Simulation summary

Within r2SCAN+rVV10, the Mössbauer hyperfine parameters of 119Sn in rhombohedral Sn3PS4Cl3 (space group R3) is found to have an isomer shift against CaSnO3 or SnO2 (Sn) of 3.64 mm/s, a quadrupole splitting (Sn) of 1.21 mm/s, a field gradient Vzz (Sn) of -14.0 ×10²¹ V/m² and a field gradient's asymmetry (Sn) of 0.52.

The 119Sn Mössbauer spectrum of Ba5Sn2P6 (space group Pbam) was studied in r2SCAN+rVV10, where its isomer shift against CaSnO3 or SnO2 (Sn) equals 1.59 mm/s, its quadrupole splitting (Sn) equals 0.64 mm/s, its field gradient Vzz (Sn) equals -7.26 ×10²¹ V/m² and its field gradient's asymmetry (Sn) equals 0.58.